{"formula": "IGZO (InGaZnO4)", "sg": "No. 10", "case": "point defect Se_O, Ga and Zn ordered in rows, charge +1, spin 1/2, on the O site with 2 Ga and 2 Zn at a mean 2.03 Å, about Cs symmetry, nucleus: O with 2 Ga at 1.88 Å and 1 Zn at 2.03 Å, 2.92 Å from the atom with the most spin", "xc": "DD-PBE0 on HSE06 geometries", "remark": "this charge is never the stable one", "¹⁷O hyperfine coupling (Axx + Ayy + Azz)/3 [MHz]": -22.0, "axial component of the ¹⁷O hyperfine tensor, (A∥ − A_iso)/2 [MHz]": -7.29, "¹⁷O quadrupole coupling constant [MHz]": 6.39, "site spin magnetisation (Voronoi-cell integration) [electrons]": 0.042}
{"formula": "interstitial H in amorphous In-Ga oxide (In:Ga = 1:5)", "case": "180-atom sample no. 6, Fermi level at the conduction band minimum, against ½H2", "xc": "DD-PBE0", "remark": "a learned potential made the glass; not checked against measurements; includes a lasting rearrangement of the glass", "ΔEf of OH adjacent to two trapped electrons at its lowest-energy site (q = -1) [eV]": -0.39}
{"formula": "a regular Hf-O bond near the interface of HfO2 on Si(001)", "case": "1.7 Å into the amorphous HfO2 from interface 1, the upper (001) face of Si against HfO2, total charge 0, reaction: among the atoms of Hf-O + H2, a step that breaks Si-O and H-H and forms Si-H, O-Hf and O-H", "xc": "r2SCAN + harmonic transition-state theory", "remark": "one path at one site in one model; a more direct path may be much lower; an end point may not be fully relaxed; more than one step, with one saddle converged; only H's modes are counted, with one too many at the saddle; no tunnelling; not checked against measurements", "hydrogen/deuterium rate ratio of the back reaction at 125 °C": 1.2, "hydrogen/deuterium rate ratio of the back reaction at 400 °C": 1.2}
{"formula": "Ge-doped 4H-SiC (P6₃mc, 1.56% of C sites substituted, 7.6×10²⁰ cm⁻³)", "case": "neutral dopant in a periodic supercell, quasi-cubic site with 4 Si neighbors, undoped r2SCAN lattice parameters, 3m site symmetry, without SOC", "xc": "HSE06 on r2SCAN geometries", "remark": "not checked against measurements; another form is close in energy, and other methods may prefer it", "number of itinerant carriers in the host bands per dopant": 0.00, "computed gap between occupied and unoccupied bands of the doped supercell at the sampled k-points [eV]": 2.639}